Simulation summary

Q: What does PET-OMat-S (machine-learned potential) give for Ag5Au3CuSn2 in Cm (remark: doubtful: the cell and its end members may not have kept one structure)?
A: The energy of mixing from Au8CuSn2 and Ag8CuSn2 in the C2/m structure is 10.56 meV/atom.